Calculated properties

## CsNiF3 (Pm-3m)
DFT (PBEsol) results
E_form: -2.08 eV per atom